Calculated properties

compound	method	remark	result
cubic Fe (110)/fcc Rh (111) interface, fit 2	r²SCAN+rVV10	-	W_sep 5.54 J/m2; minimum distance across the interface d_min 2.48 Å; ΔΦ (Fe relative to Rh) -0.115 eV
BL FeGa2S4	r²SCAN+rVV10	this method failed a lab check: work of separation	work of separation W_sep 0.263 J/m2